Computed values

- Sc2ZrGe3 in No. 63, (311) face: r2SCAN meta-GGA work function φ 4.1 eV
- Y3Pd2 in No. 127, (301) face: r2SCAN meta-GGA work function φ 3.1 eV